Calculated properties

- zinc blende GaN with Zn on 25% of the cation sites and W on 8.33% of the cation sites, stress-free, one quasi-random Ga32Zn12W4N48 cell: r2SCAN+rVV10 (remark: not checked against measurements) relative energy with respect to the wurtzite phase -41.7 meV per formula unit
- zb-GaN with 18.8% of the cations replaced by Mg and 6.25% of the N sites left vacant for charge compensation, stress-free, one quasi-random Ga39Mg9N45 cell: r2SCAN+rVV10 (remark: not checked against measurements) relative energy with respect to the wurtzite phase 39.9 meV per formula unit
- rock salt AlN with P on 2.08% of the anion sites, stress-free, Al48PN47 cell: r²SCAN (remark: the same calculation in r2SCAN+rVV10 missed its lab check) relative energy with respect to the wurtzite phase 391.1 meV per formula unit
- AlN:Sr,Ge (12.5 and 12.5 cat%, respectively), layered hexagonal structure with the layers fixed flat, stress-free, one quasi-random Al36Sr6Ge6N48 cell: DFT-LDA (remark: not checked against measurements) relative energy with respect to the wurtzite phase 292.1 meV per formula unit
- rock salt AlN with Fe on 8.33% of the cation sites, stress-free, one quasi-random Al44Fe4N48 cell: HSE06 on r2SCAN+rVV10 geometries (remark: the same calculation in r2SCAN+rVV10 missed its lab check; a structure wasn't relaxed in its final electronic state; an electronic state is unsure) relative energy with respect to the wurtzite phase 297.6 meV per formula unit
- ZB AlN containing 4.17% magnesium and 4.17% germanium (cation basis), stress-free, one quasi-random Al44Mg2Ge2N48 cell: DFT-LDA (remark: not checked against measurements) relative energy with respect to the wurtzite phase 52.8 meV per formula unit
- ZB AlN containing 25% zinc and 25% tin (cation basis), stress-free, one quasi-random Al24Zn12Sn12N48 cell: GGA-PBEsol (remark: not checked against measurements) relative energy with respect to the wurtzite phase 1.4 meV per formula unit
- rock salt GaN with Mg on 4.17% of the cation sites and Ge on 4.17% of the cation sites, stress-free, one quasi-random Ga44Mg2Ge2N48 cell: DFT-LDA (remark: the same calculation in r2SCAN+rVV10 missed its lab check) relative energy with respect to the wurtzite phase 817.6 meV per formula unit